DFT results

Calculations on PdP₄ (P2₁/c, #14) with r2SCAN yield a bare plasma frequency ω_pl of 3.68 eV, an rms Fermi velocity ⟨v_F²⟩^(1/2) of 4.27 ×10⁵ m/s, a λ × ρ_0 of 16.8 ×10⁻¹⁶ Ω m², a minimum plasma energy ħω_p of 2.90 eV, a Drude plasma energy (maximum over directions) of 4.16 eV and a resistivity–mean free path product along the best axis of 14.0 ×10⁻¹⁶ Ω m².